Calculated properties

LiN3·H2O in P63/mcm, holes by HSE06 + SOC => Seebeck coefficient S at T = 600 K and doping concentration 1e+18 cm⁻³ 678 uV/K, Seebeck coefficient S at T = 600 K and doping concentration 1e+19 cm⁻³ 480 uV/K, Seebeck coefficient S at T = 600 K and doping concentration 1e+20 cm⁻³ 284 uV/K, Seebeck coefficient S at T = 600 K and doping concentration 1e+21 cm⁻³ 113 uV/K
monoclinic lead hydroxide chloride (Pb(OH)Cl) in No. 12, negative charge carriers (e⁻) by r²SCAN + SOC => Seebeck coefficient S at T = 600 K and doping concentration 1e+18 cm⁻³ -565 uV/K, Seebeck coefficient S at T = 600 K and doping concentration 1e+19 cm⁻³ -368 uV/K, Seebeck coefficient S at T = 600 K and doping concentration 1e+20 cm⁻³ -178 uV/K, Seebeck coefficient S at T = 600 K and doping concentration 1e+21 cm⁻³ -41 uV/K
triclinic AuPS₄ in No. 2, p-type transport by HSE06 + SOC => Seebeck coefficient S at T = 600 K and doping concentration 1e+18 cm⁻³ 621 uV/K, Seebeck coefficient S at T = 600 K and doping concentration 1e+19 cm⁻³ 423 uV/K, Seebeck coefficient S at T = 600 K and doping concentration 1e+20 cm⁻³ 232 uV/K, Seebeck coefficient S at T = 600 K and doping concentration 1e+21 cm⁻³ 80 uV/K
rhombohedral Mo₂Sb₂O₁₁ in No. 166, p-type transport by r²SCAN + SOC => Seebeck coefficient S at T = 600 K and doping concentration 1e+18 cm⁻³ 812 uV/K, Seebeck coefficient S at T = 600 K and doping concentration 1e+19 cm⁻³ 614 uV/K, Seebeck coefficient S at T = 600 K and doping concentration 1e+20 cm⁻³ 417 uV/K, Seebeck coefficient S at T = 600 K and doping concentration 1e+21 cm⁻³ 224 uV/K
orthorhombic Cu₂ZnSiSe₂S₂ in No. 42, p-type transport by r²SCAN + SOC => Seebeck coefficient S at T = 600 K and doping concentration 1e+18 cm⁻³ 692 uV/K, Seebeck coefficient S at T = 600 K and doping concentration 1e+19 cm⁻³ 494 uV/K, Seebeck coefficient S at T = 600 K and doping concentration 1e+20 cm⁻³ 305 uV/K, Seebeck coefficient S at T = 600 K and doping concentration 1e+21 cm⁻³ 150 uV/K
M-type lutetium tantalate in No. 15, negative charge carriers (e⁻) by HSE06 + SOC => Seebeck coefficient S at T = 600 K and doping concentration 1e+18 cm⁻³ -736 uV/K, Seebeck coefficient S at T = 600 K and doping concentration 1e+19 cm⁻³ -538 uV/K, Seebeck coefficient S at T = 600 K and doping concentration 1e+20 cm⁻³ -341 uV/K, Seebeck coefficient S at T = 600 K and doping concentration 1e+21 cm⁻³ -157 uV/K
orthorhombic yttrium oxyfluoride (YOF) in No. 70, p-type transport by r²SCAN + SOC => Seebeck coefficient S at T = 600 K and doping concentration 1e+18 cm⁻³ 802 uV/K, Seebeck coefficient S at T = 600 K and doping concentration 1e+19 cm⁻³ 604 uV/K, Seebeck coefficient S at T = 600 K and doping concentration 1e+20 cm⁻³ 407 uV/K, Seebeck coefficient S at T = 600 K and doping concentration 1e+21 cm⁻³ 215 uV/K
triclinic Mg₄ZrN₄ in No. 2, p-type transport by HSE06 + SOC => Seebeck coefficient S at T = 600 K and doping concentration 1e+18 cm⁻³ 747 uV/K, Seebeck coefficient S at T = 600 K and doping concentration 1e+19 cm⁻³ 549 uV/K, Seebeck coefficient S at T = 600 K and doping concentration 1e+20 cm⁻³ 352 uV/K, Seebeck coefficient S at T = 600 K and doping concentration 1e+21 cm⁻³ 163 uV/K
tetragonal BaLa₂PdO₅ in No. 127, negative charge carriers (e⁻) by HSE06 + SOC => Seebeck coefficient S at T = 600 K and doping concentration 1e+18 cm⁻³ -816 uV/K, Seebeck coefficient S at T = 600 K and doping concentration 1e+19 cm⁻³ -618 uV/K, Seebeck coefficient S at T = 600 K and doping concentration 1e+20 cm⁻³ -419 uV/K, Seebeck coefficient S at T = 600 K and doping concentration 1e+21 cm⁻³ -218 uV/K
Na2C2O4 in P21/c, holes by HSE06 + SOC => Seebeck coefficient S at T = 600 K and doping concentration 1e+18 cm⁻³ 846 uV/K, Seebeck coefficient S at T = 600 K and doping concentration 1e+19 cm⁻³ 647 uV/K, Seebeck coefficient S at T = 600 K and doping concentration 1e+20 cm⁻³ 448 uV/K, Seebeck coefficient S at T = 600 K and doping concentration 1e+21 cm⁻³ 248 uV/K
CuSbAs2 in I-42d, electrons by r²SCAN + SOC (remark: The undoped crystal's own electrons and holes change the coefficient by 10 μV/K or more up to 10²⁰ per cm³ at 300 K, up to 10²⁰ at 600 K and up to 10²¹ at 900 K, and the second set's often at heavier doping and lower temperature too. Those values, of which some even have their sign reversed, hang on the overlap, and on giving electrons and holes the same relaxation time. r2SCAN can close a real gap. HSE06 gives these bands no gap) => Seebeck coefficient S at T = 600 K and doping concentration 1e+18 cm⁻³ 0 uV/K, Seebeck coefficient S at T = 600 K and doping concentration 1e+19 cm⁻³ -1 uV/K, Seebeck coefficient S at T = 600 K and doping concentration 1e+20 cm⁻³ -18 uV/K, Seebeck coefficient S at T = 600 K and doping concentration 1e+21 cm⁻³ -64 uV/K
wurtzite-stannite Cu₂CdSiSe₄, p-type transport by r²SCAN + SOC (remark: The undoped crystal's own electrons and holes change the coefficient by 10 μV/K or more up to 10¹⁸ per cm³ at 900 K, and the second set's often at heavier doping and lower temperature too. Those values hang on the gap, and on giving electrons and holes the same relaxation time. r2SCAN usually makes a gap too narrow. HSE06 gives these bands a gap of 1.53 eV) => Seebeck coefficient S at T = 600 K and doping concentration 1e+18 cm⁻³ 630 uV/K, Seebeck coefficient S at T = 600 K and doping concentration 1e+19 cm⁻³ 435 uV/K, Seebeck coefficient S at T = 600 K and doping concentration 1e+20 cm⁻³ 254 uV/K, Seebeck coefficient S at T = 600 K and doping concentration 1e+21 cm⁻³ 125 uV/K
trigonal Sr₃Al₂MoO₉ in No. 164, p-type transport by r²SCAN + SOC => Seebeck coefficient S at T = 600 K and doping concentration 1e+18 cm⁻³ 765 uV/K, Seebeck coefficient S at T = 600 K and doping concentration 1e+19 cm⁻³ 568 uV/K, Seebeck coefficient S at T = 600 K and doping concentration 1e+20 cm⁻³ 374 uV/K, Seebeck coefficient S at T = 600 K and doping concentration 1e+21 cm⁻³ 205 uV/K
Sr2CaMoO6 in Fm-3m, holes by r²SCAN + SOC => Seebeck coefficient S at T = 600 K and doping concentration 1e+18 cm⁻³ 820 uV/K, Seebeck coefficient S at T = 600 K and doping concentration 1e+19 cm⁻³ 622 uV/K, Seebeck coefficient S at T = 600 K and doping concentration 1e+20 cm⁻³ 424 uV/K, Seebeck coefficient S at T = 600 K and doping concentration 1e+21 cm⁻³ 228 uV/K
HBO2 in P21/c, electrons by r²SCAN + SOC => Seebeck coefficient S at T = 600 K and doping concentration 1e+18 cm⁻³ -514 uV/K, Seebeck coefficient S at T = 600 K and doping concentration 1e+19 cm⁻³ -318 uV/K, Seebeck coefficient S at T = 600 K and doping concentration 1e+20 cm⁻³ -142 uV/K, Seebeck coefficient S at T = 600 K and doping concentration 1e+21 cm⁻³ -61 uV/K
tetragonal Hf₂Pt₂InSb in No. 122, p-type transport by HSE06 + SOC => Seebeck coefficient S at T = 600 K and doping concentration 1e+18 cm⁻³ 618 uV/K, Seebeck coefficient S at T = 600 K and doping concentration 1e+19 cm⁻³ 420 uV/K, Seebeck coefficient S at T = 600 K and doping concentration 1e+20 cm⁻³ 229 uV/K, Seebeck coefficient S at T = 600 K and doping concentration 1e+21 cm⁻³ 78 uV/K